Task: estimate the r2SCAN result for Sn_i in a-SiN:H ([H] = 20 at.%) (charge 0, mean over cells) (remark: the glass is a bond-switching model).
Answer: q_Bader(Sn) at the migration saddle 0.90 e, total magnetic moment at the transition state of migration 0 μ_B, dNN(Sn) at the migration transition state 2.05 Å and E_strain of the glass (transition state of migration) 4.77 eV

Q: What does HSE06 give for an O vacancy paired with In substituting for Hf (V_O–In_Hf) in monoclinic hafnium(IV) oxide (charge -2, spin 1/2, on the O site with 3 Hf at a mean 2.08 Å, about C1 symmetry, nucleus: Hf with 7 O at 2.05 to 2.23 Å, 3.42 Å from the atom with the most spin)?
A: The N↑ − N↓ in the atom's Voronoi cell is 0.013 electrons, the s-projected spin magnetization within the atom's PAW sphere is 0.001 electrons and the d-orbital spin population in the atom's PAW sphere is 0.012 electrons.

Task: estimate the r2SCAN (VASP) result for arsenic occupying the carbon site at a fault with the (4,1) stacking sequence on the (0001) plane of carborundum in P6_3mc (4H polytype, Zhdanov numbers counted towards the Si face, charge +1, relative to its hexagonal site in the bulk on the polar fault's lower-energy side) (remark: not checked against measurements; uncertain by about 0.005 eV from the potential step across the fault).
Answer: site energy E_site in cubic (ABC) stacking at a distance of 0.3 Å from the central plane of the fault in the anion-face direction 0.109 eV, site energy at 2.2 Å from the fault center toward the cation face (cubic stacking) 0.170 eV, site energy E_site in cubic (ABC) stacking at a distance of 2.8 Å from the central plane of the fault in the anion-face direction 0.005 eV, site energy at 4.7 Å from the fault center toward the cation face (hexagonal stacking) 0.132 eV and site energy at 9.8 Å from the fault center toward the cation face (cubic stacking) 0.071 eV

Q: What does LC-ωPBE-D3(BJ)/SMD//B3LYP-D4 give for the aqueous oxidation of the Si-H bond of SiH(SiH3)2-H (a cluster model of silicon) by H2O2 with NH3 (3 further explicit waters, etchant at 1 mol/L, its parts already together, an alternative to the lowest path found, one-step oxidation) (remark: this method missed its lab check)?
A: The overall free-energy barrier ΔG‡ (25 °C, largest climb from the reactants or any earlier minimum) is 135.8 kJ mol⁻¹.

Q: What does RPBE//rev-vdW-DF2 give for the decomposition of chemisorbed or physisorbed COH to surface-bound CO and H on Co/Si-terminated CoSi2(110) (remark: not checked against measurements)?
A: The ΔE_rxn (species adsorbed separately) is -1.36 eV.

Task: estimate the ωB97X-D3(BJ) result for gaseous GaMe(OSiH3)⁺ (singlet, cation of: methyl(siloxo)gallium).
Answer: Hirshfeld charge q(Ga) 0.94 e, Hirshfeld partial charge on the methyl (Me) ligand 0.13 e and Hirshfeld charge on the siloxo ligand -0.07 e

Task: estimate the LDA result for the perovskite polymorph of BaZrO3 ((001) film at -2% biaxial strain, space group I4/mcm, pseudocubic axes a ≤ b) (remark: not checked against measurements).
Answer: unit cell parameter a 4.063 Å, b 4.063 Å, c 4.211 Å, V/Z 69.51 Å3 and average inter-octahedral bond angle at the shared anions 168.4 deg

Q: What does HSE06 on r2SCAN geometries give for an O atom (bonded to 1 In and 2 Ga at 1.82 to 2.14 Å) in low-density a-InGaZnO4 model with ρ = 5.24 g·cm⁻³ (defect-free, quenched sample 1) (remark: such values missed their lab check; a learned potential made the glass)?
A: The C_Q(¹⁷O) is 5.29 MHz.

Q: What does r2SCAN give for interstitial O in monoclinic ZrO2 in P21/c (charge +2, C1 symmetry, local vibrational mode: the only one) (remark: may lie within the host's longitudinal optical band)?
A: The fractional contribution of the defect's oxygen atom to the kinetic energy of the mode is 0.50, the fraction of the mode's kinetic energy on one O atom 1.46 Å from the defect O atom is 0.29 and the fraction of the mode's kinetic energy on one O atom 1.49 Å from the defect O atom is 0.17.

Task: estimate the HSE06 on r2SCAN geometries result for an O atom (bonded to 1 Ga and 3 Zn; 2.75 Å from the defect) at interstitial H (charge -1; as H on metal; nearest metals Zn at 1.6 Å, Zn at 2.7 Å, Zn at 2.8 Å, Zn at 3.0 Å and Zn at 3.2 Å) in Ga-Zn-O in the amorphous phase (Ga:Zn at. ratio 1:5) (remark: such values missed their lab check; a learned potential made the glass; usually not the lowest form at this charge; includes a lasting rearrangement of the glass).
Answer: C_Q(¹⁷O) 2.33 MHz

Q: What does DD-RSH-CAM give for As substituting for Si (As_Si) in hafnon (hafnium(IV) silicate) (remark: this method missed its lab check)?
A: The transition level (-1/+1) above Ev is 5.75 eV and the transition level (-1/+1) below Ec is 3.11 eV.

Q: What does PBE0-D3(BJ)//ωB97X-D3(BJ) give for the gas-phase dissociation In(OMe) → In + OCH3 (remark: not checked against measurements)?
A: The BDE(0 K) is 3.23 eV.

Q: What does CCSD(T)//ωB97X-D3(BJ) give for the gas-phase ion-pair formation e⁻ + SiH3(NMe2) → SiH3⁻ + NMe2⁺ + e⁻ (remark: not checked against measurements; a ground state's spin is unsure; the ion is taken intact, though it has a lower isomer)?
A: The thermochemical threshold at 0 K is 11.40 eV.

Task: estimate the PBEsol on r2SCAN+rVV10 geometries result for an MFM capacitor at 0 V (ferroelectric: tetragonal P4mm BaTiO3 (001), both electrodes: Pt (001)) (21 cation planes thick, ending in TiO2, fcc Pt strained to fit the film, abrupt single-domain model) (remark: the same calculation in HSE06 missed its lab check; carriers spilled into the film in r2SCAN+rVV10, so barriers and fields reflect a pinned band edge, not the interface).
Answer: n-type SBH (polarization away from the interface) 0.26 eV, Schottky barrier for electrons ΦBn (P toward the contact) -0.26 eV, p-type SBH (polarization away from the interface) 1.56 eV and hole barrier Φh at the interface with positive bound polarization charge 2.08 eV

Task: estimate the r2SCAN result for iridium in Fm-3m (under a constant hydrostatic tension of 2 GPa, in tension along [111], other stresses relaxed, stress and strain counted from the hydrostatic state).
Answer: minimum eigenvalue of the acoustic tensor at 5% tensile strain 139.8 GPa

Task: estimate the ωB97M-V/SMD//B3LYP-D4 result for the transition state in the aqueous cleavage of the W-O bond of WO2(OH)-OWO2OH (a cluster model of WO3) by water (helped by NH3) (3 further explicit waters, etchant at 1 mol/L, hydrolysis; at this point: W-O breaks).
Answer: Wiberg bond index of the W–O bond to the leaving group 0.08, IAO charge on the central W atom 2.08 e and intrinsic atomic orbital (IAO) charge of the departing oxygen -0.83 e

Task: estimate the PBE0-D3(BJ)/SMD//B3LYP-D4 result for the cleavage of the Si–O bond by HF in water for the Si(OSiH3)(OH)2-OSiH3 cluster model of SiO2 (no further explicit waters, etchant at 1 mol/L, associative path) (remark: this method missed its lab check; the change with temperature is unreliable).
Answer: base-10 logarithm of the per-bond Eyring rate in s⁻¹ at 80 °C and an etchant concentration of 1 mol L⁻¹ -3.4

Q: What does r2SCAN+rVV10 give for the reaction Si-H* + SiHCl3 → Si-Cl* + SiH2Cl2 on H/Si0.5Ge0.5(100)-(2×1) (two H per dimer, one on each atom) (1.22 nm² cell) (remark: this method missed its lab check on barriers; one random arrangement of the alloy)?
A: The activation energy from the adsorbed state is 1.52 eV and the ΔE‡ relative to the separated reactants is 1.21 eV.

Task: estimate the HSE06 result for B substituting for Si paired with B substituting for Si (B_Si–B_Si) in β-trisilicon tetranitride in P6_3/m (charge -1, spin 1/2, about Cs symmetry, nucleus: Si with 4 N at 1.73 to 1.81 Å, 1.81 Å from the atom with the most spin) (remark: the isotropic part lacks core polarization).
Answer: ²⁹Si principal hyperfine coupling constant (smallest in magnitude) 33.3 MHz, ²⁹Si hyperfine parameter A2 (principal values ordered by magnitude) 34.7 MHz and ²⁹Si A-tensor eigenvalue of greatest magnitude 35.6 MHz

Task: estimate the DD-PBE0 result for Cl_O in amorphous In-Ga-Zn-O (In:Ga:Zn = 5:1:3) (at an O site originally bonded to Ga at 1.88 Å, In at 2.16 Å, In at 2.18 Å, In at 2.23 Å) (remark: a learned potential made the glass; not checked against measurements; one site in one model).
Answer: transition level (-1/+1) below Ec -0.61 eV

Q: What does HSE06 on r2SCAN geometries give for an O atom (bonded to 4 In at 2.17 to 2.47 Å) in In-Ga-O in the amorphous phase (In:Ga at. ratio 2:1) (defect-free, quenched sample 1) (remark: such values missed their lab check; a learned potential made the glass)?
A: The C_Q(¹⁷O) is -2.24 MHz.

Q: What does PBE0-D3(BJ) give for the gas-phase reaction AlMe3 → AlMe2 + Me?
A: The Al-L bond length in the reactant (L = leaving ligand, bound through C) is 1.958 Å, the total Wiberg-Mayer bond order to the leaving ligand is 0.82, the relaxed force constant of the bond that breaks is 225 N/m, the atoms-in-molecules (AIM) charge on the leaving ligand in the reactant is -0.77 e and the De (frozen fragment geometries) is 386 kJ mol⁻¹.

Q: What does ωB97M-V/C-PCM//B3LYP-D4 give for the aqueous cleavage of the Si-Ge bond of Si(GeH3)(OH)2-GeH3 (a cluster model of SiGe) by H2F3⁻ (3 further explicit waters, etchant at 1 mol/L, associative path) (remark: this method missed its lab check; the change with temperature is unreliable; ωB97M-V's barriers for Ge and SiGe are far above those from measured etch rates)?
A: The base-10 logarithm of the per-bond Eyring rate in s⁻¹ at 80 °C and an etchant concentration of 1 mol L⁻¹ is 4.3.

Q: What does RPBE//rev-vdW-DF2 give for the reaction N(CH3)2* → CH3NCH2* + H* on Si-terminated Mo3Si(110) (remark: not checked against measurements)?
A: The ΔE_rxn (species adsorbed separately) is 0.55 eV.

Task: estimate the r2SCAN ΔSCF on r2SCAN+rVV10 geometries result for a Cl atom (bonded to Hf; one of 2 alike) of intact adsorbed HfCl4 on bare Si(100) p(2×2) surface with tilted dimers (coverage 0.85 per nm²) (remark: its lab check passed, but had no case like this; at best metastable, as a reacted form is lower; less sure, as electrons probably drifted into a level that the hole pulls down).
Answer: Cl 2p3/2 binding energy (referenced to the vacuum level of the adsorbate-free surface, calibrated to one measured line) 203.79 eV

Q: What does r2SCAN with HSE06 band edges give for Nb substituting for Ga (Nb_Ga) in α-gallium sesquioxide in R-3c (remark: a further charge may be stable)?
A: The highest stable charge state is 2 e and the lowest thermodynamically stable charge state is 1 e.

Task: estimate the r2SCAN+rVV10 on rescaled rev-vdW-DF2 geometries result for Si-terminated NiSi2(111) with one Si atom in the surface plane replaced by Ge (remark: the same calculation in rev-vdW-DF2 missed its lab check on pure metals).
Answer: substitutional energy of Ge at the Si site (μ_Ge and μ_Si from the pure solids) -0.08 eV and E_segr from a like site at 4.6 Å depth to this site (negative if exothermic) -0.61 eV

Q: What does scalar-relativistic PBE0 give for the isolated neutral Mg–Sn diatomic system (lowest electronic state found, relative to the separate atoms) (remark: not checked against measurements)?
A: The energy relative to the separated atoms at R = 0.5 Å is 1143.4 eV, the energy relative to the separated atoms at R = 0.6 Å is 658.8 eV, the energy relative to the separated atoms at R = 0.7 Å is 408.6 eV, the energy relative to the separated atoms at R = 0.8 Å is 263.1 eV, the energy relative to the separated atoms at R = 0.9 Å is 165.5 eV and the energy relative to the separated atoms at R = 1 Å is 104.6 eV.

Q: What does transition-state theory on RPBE//r2SCAN+rVV10 give for the reaction H* + H* → H2(g) (recombinative desorption) at neighbouring atoms of two dimers in one row (Ge-H and Ge-H) on H-covered Ge(001)-2×1 doped with a single As atom at the first atom's dimer-partner site (no H on As, 2.56 nm² cell) (remark: r2SCAN+rVV10 missed its lab check on barriers)?
A: The log10 k (k in s⁻¹) at 300 °C is 1.4, the log10 k (k in s⁻¹) at 400 °C is 3.2 and the log10 k (k in s⁻¹) at 500 °C is 4.5.

Task: estimate the RPBE on r2SCAN+rVV10 geometries result for a short-circuited W(110)/Hf0.5Zr0.5O2(001)/W(110) capacitor with a polar Pca2_1 film (8 cation planes thick, ordered alloy, bcc W strained to fit the film, single domain, polarization counted from cubic fluorite, with Si in place of all the outermost cations at its top interface, polarized away from the top interface) (remark: the same calculation in HSE06 missed its lab check; an interface reacted).
Answer: n-type SBH (polarization away from the interface) 1.52 eV, Schottky barrier for electrons ΦBn (P toward the contact) 1.81 eV, p-type SBH (polarization away from the interface) 2.71 eV and hole barrier Φh at the interface with positive bound polarization charge 2.42 eV

Q: What does HSE06 ΔSCF on r2SCAN+rVV10 geometries give for an F atom (bonded to Al of the surface) of reacted CF2 (split into CF (on Al and O) and F (on Al)) on clean α-Al2O3(0001) surface (coverage 0.73 per nm²) (remark: its lab check passed, but had no case like this; other products may be lower)?
A: The F 1s binding energy (referenced to the vacuum level of the adsorbate-free surface, calibrated to one measured line) is 689.60 eV.

Q: What does r2SCAN give for sulfur diffusion along the Σ5 (310)[001] symmetric tilt grain boundary in fcc copper (remark: this method missed its lab check)?
A: The migration energy of the substitutional sulfur–copper vacancy complex along [001] is 0.58 eV, the migration energy of the substitutional sulfur–copper vacancy complex along [1-30] is 0.72 eV, the S interstitial(cy) migration barrier along [001] is 0.36 eV and the S interstitial(cy) migration barrier along [1-30] is 0.98 eV.